Ru6 Si1 V5 in Cmmm, No. 65 was studied in GGA-PBEsol, where its bulk modulus equals 278 GPa.
Within r²SCAN, La1 O4 Sr1 in C2/m, No. 12 is found to have a bulk modulus of 77 GPa.